First-principles data

Crystal  System  Method  Remark  Result
non-crystalline AlN  reaction Al-N + NH3 → Al-NH2 + H-N of one molecule with one Al-N bond, at one 2.06 Å bond picked for a low transition state, with the attacked Al bonded to 5 N, and the leaving N to 4 Al at angles of 99°, 116° and 137° to the bond, in the product  r2SCAN+rVV10  a learned potential made the glass; other bonds change too  q$_{Bader}$(attacked Al) 2.43 e; atoms-in-molecules (AIM) net charge of the leaving nitrogen -2.08 e; Bader charge q of the N from the incoming molecule -1.60 e; Bader charge on the transferred H atom 0.42 e
non-crystalline Al$_2$O$_3$  reaction Al-O + H2 → Al-H + H-O of one molecule with one Al-O bond, at one 1.78 Å bond picked as typical, with the attacked Al bonded to 5 O, and the leaving O to 3 Al at angles of 129° and 136° to the bond, with the molecule beside it, before it reacts  r2SCAN+rVV10  a learned potential made the glass  q$_{Bader}$(attacked Al) 2.51 e; atoms-in-molecules (AIM) net charge of the leaving oxygen -1.66 e; net Bader charge on the reacting molecule's attacking H 0.00 e; Bader charge on the transferred H atom -0.02 e